Simulation summary

Within r2SCAN, Cu [Fm-3m] is found to have a bulk N(E_F) of 0.282 states/(eV atom).

Within PBEsol on rescaled r2SCAN geometries, rhodium metal [Fm-3m] is found to have a bulk N(E_F) of 1.24 states/(eV atom).

tantalum phosphide [I4_1md] was studied in r2SCAN, where its bulk N(E_F) equals 0.0332 states/(eV atom).

Within PBEsol + non-self-consistent spin-orbit coupling on rescaled r2SCAN geometries, tungsten disilicide [I4/mmm] is found to have a bulk N(E_F) of 0.0730 states/(eV atom).

palladium silicide [P-62m] was studied in PBEsol on rescaled r2SCAN geometries, where its bulk N(E_F) equals 0.198 states/(eV atom).

Within PBEsol on rescaled r2SCAN geometries, Mo3Al [Pm-3n] is found to have a bulk N(E_F) of 0.406 states/(eV atom).

tantalum disilicide [P6_222] was studied in PBEsol + non-self-consistent spin-orbit coupling on rescaled r2SCAN geometries, where its bulk N(E_F) equals 0.339 states/(eV atom).

TiSi [Pnma] was studied in RPBE on rescaled r2SCAN geometries, where its bulk N(E_F) equals 0.273 states/(eV atom).

copper dialuminide [I4/mcm] was studied in PBEsol on rescaled r2SCAN geometries, where its bulk N(E_F) equals 0.327 states/(eV atom).

Within PBEsol on rescaled r2SCAN geometries, ruthenium metal [P6_3/mmc] is found to have a bulk N(E_F) of 0.777 states/(eV atom).

TiSi2 [Fddd] was studied in PBEsol on rescaled r2SCAN geometries, where its bulk N(E_F) equals 0.380 states/(eV atom).

RhSi [P213] was studied in r2SCAN, where its bulk N(E_F) equals 0.126 states/(eV atom).

iridium [Fm-3m] was studied in PBEsol on rescaled r2SCAN geometries, where its bulk N(E_F) equals 0.895 states/(eV atom).

Nb [Im-3m] was studied in RPBE on rescaled r2SCAN geometries, where its bulk N(E_F) equals 1.55 states/(eV atom).

nickel monoaluminide [Pm-3m] was studied in r2SCAN, where its bulk N(E_F) equals 0.391 states/(eV atom).